According to r²SCAN, orthorhombic Cu₂In₂HfSnO₈ (Imm2, no. 44) has a lattice constant a of 6.138 Å, a lattice parameter b of 6.395 Å, a length of lattice vector c of 9.159 Å, a D_calc of 7.222 g/cm3 and an average nearest-neighbor distance ⟨dNN⟩ of 2.043 Å.
At the PBE level, hexagonal FeCo₉ (P-6m2, no. 187) shows a lattice constant a of 2.490 Å, a length of lattice vector c of 20.29 Å, a D_calc of 8.939 g/cm3, an average nearest-neighbor distance ⟨dNN⟩ of 2.470 Å, a minimum first-shell distance around Co of 2.464 Å and a longest Co bond length in the first coordination shell of 2.548 Å.